First-principles data

transition-state theory with Eckart tunneling on r2SCAN-D4//ωB97X-D3(BJ) predicts that the protonolysis reaction RuClF4(g) + HCl(g) → RuCl2F3(g) + HF(g) (remark: the same calculation in ωB97M-V missed its lab check on rates; overstated, as the saddle lies below the reactants) has a log10 k at 100 °C (high-pressure limit, k in cm³ molecule⁻¹ s⁻¹) of -9.4, a log10 k at 200 °C (high-pressure limit, k in cm³ molecule⁻¹ s⁻¹) of -9.4, a log10 k at 300 °C (high-pressure limit, k in cm³ molecule⁻¹ s⁻¹) of -9.5 and a log10 k at 400 °C (high-pressure limit, k in cm³ molecule⁻¹ s⁻¹) of -9.8.
r2SCAN on HSE06 geometries predicts that Pt on Si's site next to interstitial Li in diamond cubic Si (Fd-3m) (charge -1, spin 1, about Cs symmetry, nucleus: Si with 1 Pt at 2.35 Å, 3 Si at 2.35 to 2.40 Å and 1 Li at 2.69 Å, 2.35 Å from the atom with the most spin, mean of 2 alike) (remark: the ground state is unsure; sensitive to the k-mesh) has a net spin within the atom's Voronoi cell of 0.198 electrons.